Calculated properties

r2SCAN meta-GGA gives H interstitial in amorphous InGaZnO$_4$ (cooling rate 3 K/ps) (site average) (remark: a learned potential made the glass; not checked against measurements) an E$_m$,min for one proton hop to another O, q = +1 of 0.65 eV.